With DFT-r2SCAN, we obtain for Ca2Pd9B6 (space group P6/mmm) a D$_{calc}$ of 7.41 g/cc, an atomization energy per atom of 4.88 eV per atom and a density of states at the Fermi level of 0.24 per eV per atom.

With DFT-r2SCAN, we obtain for half-Heusler ScPdBi a D$_{calc}$ of 8.84 g/cc, an E$_{hull}$ (compound itself excluded from the hull) of -148 meV atom⁻¹ and an atomization energy per atom of 4.38 eV per atom.